Calculated properties

vdW-DF-cx run on Rh₈IrRuV₂ [C2/m] finished: E_form = -0.3 eV per atom
HSEsol run on GaIn₄P₅ [I4̄m2] finished: CBM effective mass = 0.09 m_e
PET-OMat-S (machine-learned potential) run on K2CuVS4 [Fddd], As substituting for S, 1 in 16 finished: substitution energy = 2.2 eV
revTPSS run on Pb2CdSnSe4 [R3m] (remark: doubtful: it includes the strain energy of another functional's geometry) finished: E_form = -0.5 eV per atom
PBEsol run on Cu₈Ni₃Pt₅ [C2/m], palladium incorporated on the platinum sublattice (site 1 of 3), 1 in 15 finished: substitution energy = 0.2 eV
PBEsol+D3 run on Ag2CdGeSeTe3 [Cm], (010) surface, 13.3 Å film finished: electron affinity = 4.6 eV
r2SCAN run on Cu₃Ag₂Co [P3̄m1], (112̄0) facet, 8.0 Å film finished: density of states N(E) averaged over approximately E_F ± 0.2 eV = 0.424 states/eV per atom, spin polarization P close to the Fermi level = -15.96 %, maximum local spin moment = 2.073 Bohr magnetons
OFR2 run on Sc₂Sb, (101) slab, about 7 Å thick, with Cu for the outermost Sc finished: work function = 4.3 eV